ordered Hf₀.₅Zr₀.₅O₂ in Pc, Al_{Zr}-Hᵢ, polar orthorhombic phase, Hf and Zr in alternate (001) planes, charge -2, C1 symmetry / HSE06 at r2SCAN's lattice / defect bond length d_H-Hf from a single-k-point calculation in the 96-site supercell 2.007 Å
alpha-Al₂O₃ in R-3c, Hf_{Al}-Hᵢ, charge 0, C3 symmetry / PBEsol at r2SCAN's lattice / bond length r(H–Hf) in the defect centre 1.736 Å
HfO2 in Pca21, vacancy of O next to interstitial H, charge +1, at a 3-fold site of O, C1 symmetry / RPBE at r2SCAN's lattice (remark: the H fills the vacancy) / length of the shortest H–Hf bond at the defect center 2.094 Å